Simulation summary

[optB88-vdW] Fe2CoNi5 (Cmmm): net moment = 1.25 μB/atom
[AM05] CrPdO4(010) surface (Cmmm), 9.5 Å thick layer: net moment = 0.17 μB/atom
[PBEsol] Ag2Cu2Rh3 (Cmcm): net moment = 0.04 μB/atom
[PBEsol] ZnPd2V(110) surface (P4/mmm), 7.7 Å thick layer: net moment = 0.12 μB/atom
[PBEsol] PdCo5(11-20) surface (P-3m1), 7.6 Å thick layer: net moment = 1.48 μB/atom
[PBEsol] AlCuNiCo(110) surface (F-43m), 6.0 Å thick layer: net moment = 0.19 μB/atom
[HSE06] RuRbF6 (R-3m): net moment = 0.38 μB/atom
[PBEsol] ScTiCo2 (P4/mmm), (110) surface, 6.3 Å film (remark: doubtful): net moment = 0.00 μB/atom
[SCAN+rVV10] K2CuO2, (110) film, about 11 Å thick (on the ordered crystal's own axes): net moment = 0.20 μB/atom
[PBEsol] TiNaCs2F6(110) surface (Fm-3m), 12.3 Å thick layer: net moment = 0.10 μB/atom
[HSE06] CuPbF6 (R-3), (11-20) surface, 10.8 Å film: net moment = 0.12 μB/atom
[optPBE-vdW] CoMn2Cr(110) surface (P4/mmm), 8.1 Å thick layer (remark: doubtful): net moment = 1.18 μB/atom
[r2SCAN+rVV10] NiCo3Mn4(110) surface (P4/mmm), 6.0 Å thick layer: net moment = 2.61 μB/atom
[r2SCAN] TiV2NiSi2 (R-3m), (11-20) surface, 5.5 Å film (remark: doubtful): net moment = 0.54 μB/atom
[TM] MnSeF (P3m1): net moment = 1.33 μB/atom
[OFR2] Co2Fe8Si (C2/m): net moment = 2.05 μB/atom
[PBEsol] Mn3Co (P4/mmm), (110) surface, 7.9 Å film (remark: doubtful): net moment = 1.27 μB/atom
[LDA] VNbAs2Te2 (C2/c): net moment = 0.20 μB/atom
[r2SCAN] Cu2DySi2 (I4/mmm): net moment = 0.94 μB/atom
[r2SCAN] Co2B(100) surface (I4/mcm), 4.9 Å thick layer: net moment = 0.90 μB/atom
[HSE06] Co5Fe, (010) film, thickness ~10 Å, Ni replacing the outermost Co atoms: net moment = 1.72 μB/atom
[PBEsol] FeNi3(0001) surface (P63/mmc), 6.0 Å thick layer: net moment = 1.17 μB/atom
[LDA] CoGaGe (P4/nmm): net moment = 0.00 μB/atom
[PBEsol] Au2SmSi2 (I4/mmm): net moment = 1.14 μB/atom
[PBEsol] CuNb2, (001) film, thickness ~9 Å, Cr replacing the outermost Nb atoms: net moment = 0.59 μB/atom
[optB86b-vdW+U+SOC] ordered UO2Br0.5Cl0.5, sheet: net moment = 0.19 μB/atom
[PBEsol] LaFeSi3 (I4mm), (100) surface, 4.1 Å film: net moment = 0.39 μB/atom
[HSE06] CoFe3Ta2, (10-10) film, ca. 12 Å thick, in the ordered crystal's own setting, outermost Fe sites occupied by Mn (remark: doubtful: the cells may be in different spin or electronic states, so their differences needn't come from the stated change): net moment = 1.55 μB/atom
[HSE06] Fe7Mn(100) surface (I4/mmm), 3.9 Å thick layer: net moment = 3.06 μB/atom
[HSE06] Cs4IrS2O2 (P-1): net moment = 0.11 μB/atom
[optB88-vdW] IrFe5 (P4/mmm): net moment = 2.24 μB/atom
[LDA] Co2CsP2(101) surface (I4/mmm), 14.1 Å thick layer: net moment = 0.00 μB/atom